| compound | system | method | remark | result |
|---|---|---|---|---|
| amorphous InGaZnO4 | Ga atom (bonded to 4 O; to 5 O without the defect; 2.45 Å from the defect) at interstitial H (charge +1; as a hydroxyl; nearest metals Ga at 2.4 Å, Zn at 2.6 Å, Ga at 2.6 Å, Ga at 3.1 Å and Zn at 3.1 Å) | HSE06 on r2SCAN geometries | such values missed their lab check; a learned potential made the glass; the sign means little, as η is near 1 | ⁷¹Ga NMR quadrupolar coupling parameter C_Q 16.7 MHz |
| amorphous SiO2 surface with an OH density of 4.1 nm⁻² | reaction [C2H3O2]* + Ru(PhEt)(Et-chd) → [C2H3O2]Ru(PhEt)* + Et-chd (Ru(PhEt)(Et-chd) = (1-ethyl-1,4-cyclohexadiene)(ethylbenzene)ruthenium) at a full inhibitor layer of acetic acid (bound by AcOH + OH* → C2H3O2* + H2O; 3.4 per nm²), less one molecule per cell,, surface cell area 1.45 nm² | optB88-vdW//r2SCAN+rVV10 | not checked against measurements; from a constrained structure, not a true saddle; one patch of a glass that a learned potential made; the products lie above the transition state; the slab has a lower form | TS energy relative to separated reactants 1.26 eV |
| amorphous In2O3 | In atom (bonded to 5 O; 3.69 Å from the defect) at interstitial H (charge -1; as H on metal; nearest metals In at 1.8 Å, In at 2.0 Å, In at 2.2 Å, In at 3.0 Å and In at 3.4 Å) | r2SCAN | such values missed their lab check, which had only other elements; a learned potential made the glass; usually not the lowest form at this charge; includes a lasting rearrangement of the glass | C_Q (e²qQ/h) of ¹¹⁵In -130 MHz; quadrupolar asymmetry 0.21 |
| amorphous multicomponent oxide with In, Ga and Zn cations in a mole ratio of 3:2:1 | O atom (bonded to 2 In, 1 Ga and 1 Zn; to 1 In, 1 Ga and 1 Zn without the defect; 3.91 Å from the defect) at an O vacancy holding one H (charge +1; as H on metal; the missing O was bonded to 2 In and 2 Ga; nearest metals In at 2.0 Å, Ga at 2.3 Å, In at 2.3 Å, Ga at 2.4 Å and In at 2.9 Å) | HSE06 on r2SCAN geometries | such values missed their lab check; a learned potential made the glass | ¹⁷O QCC (C_Q) 2.94 MHz |